{"compound": "AuZnGa2", "space_group": "Cmcm, orthorhombic", "method": "HISS", "volume [Å³/atom]": 17}
{"compound": "Sr2RuAuZn6", "space_group": "C2/m, monoclinic", "method": "r²SCAN", "Au-site bond length averaged over the 6 nearest neighbours [Å]": 2.479}
{"compound": "LiMgLa2Co2Si4", "space_group": "C222", "method": "GGA-PBEsol", "maximum local spin moment [Bohr magnetons]": 0.510}
{"compound": "CdPb2ZnO4", "space_group": "Imm2, orthorhombic", "method": "r2SCAN+rVV10", "calculated smallest direct gap [eV]": 1.812}
{"compound": "Rb3FeH6", "space_group": "Fm-3m, cubic", "method": "MACE-MPA-0 (machine-learned potential)", "volume [Å³/atom]": 15}
{"compound": "MgPdGa", "space_group": "I4mm, tetragonal", "method": "GGA-PBEsol", "second-order elastic constant C13 [GPa]": 70.09, "second-order elastic constant C33 [GPa]": 109.5, "second-order elastic constant C44 [GPa]": 71.86, "VRH Poisson's ratio": 0.307}
{"compound": "SrPbF6", "space_group": "R-3", "method": "PET-MAD-S 1.6 (machine-learned potential)", "second-order elastic constant C44 [GPa]": 10.87, "VRH Poisson's ratio": 0.317, "longitudinal sound velocity vl (polycrystalline) [km s⁻¹]": 3.489, "transverse acoustic velocity vT in polycrystalline form [km s⁻¹]": 1.806, "θD^el [K]": 252.3}
{"compound": "PtIr3Ge2", "space_group": "P-6m2, hexagonal", "method": "vdW-DF", "remark": "doubtful: it includes the strain energy of another functional's geometry", "formation energy from the elements [eV per atom]": 0.1}
{"compound": "CoAu7", "space_group": "I4/mmm", "system": "on the lattice of CoPd7", "method": "DFT-LDA", "DOS within ~0.2 eV of EF [states/eV per atom]": 0.760, "spin polarization ratio near the Fermi energy [%]": -61.06, "maximum local spin moment [Bohr magnetons]": 1.235}
{"compound": "SrFe2Se6", "space_group": "P-31m", "system": "at 1 GPa", "method": "PBEsol+DMFT", "remark": "doubtful: the cells may differ in a second way, such as a distortion that only some of them made, so their differences needn't come from the stated change", "largest long-lived d-shell local moment in the paramagnetic state [Bohr magnetons]": 1.359, "largest instantaneous d-shell moment m_inst [Bohr magnetons]": 2.100, "quasiparticle mass renormalization": 2.580}
{"compound": "LiLuRhSb", "space_group": "F-43m", "method": "HSE", "average electron effective mass [m0]": 0.29}
{"compound": "ThPb", "space_group": "R-3m, rhombohedral", "method": "r2SCAN+SOC", "relative energy vs. the P4/mmm polymorph [meV/atom]": 135.7}
{"compound": "Mo2Al3", "space_group": "I4/mmm", "method": "r²SCAN", "second-order elastic constant C44 [GPa]": 99.06, "VRH Poisson's ratio": 0.300}
{"compound": "YAu3O6", "space_group": "C2/m, monoclinic", "method": "HSE", "calculated electronic band gap [eV]": 2.6}
{"compound": "Sc6CN2", "space_group": "C2/m, monoclinic", "method": "LAK", "remark": "doubtful: it includes the strain energy of another functional's geometry", "formation energy from the elements [eV per atom]": -1.1}
{"compound": "Zr2PtSiGe", "space_group": "I4/m, tetragonal", "method": "r²SCAN", "formation energy from the elements [eV per atom]": -1.0}